Calculated properties

amorphous SiO2 with 4.1 OH/nm², band of the Si-O stretch of O bonded to Hf and Si (mixed with the Si-O stretch of OH bonded to Si; one mode per cell) at the reacting site before the step O-H* + O-Hf(C5H5)(NMe2)2* → (O)2Hf(C5H5)(NMe2)* + HNMe2 (earlier: HfCp(NMe2)3 binds at O-H and loses NMe2 as HNMe2), 1.5 nm² cell | DFT-PBEsol (remark: one small patch, and a learned potential made the glass) | avg. bond length (stretching bonds) 1.626 angstrom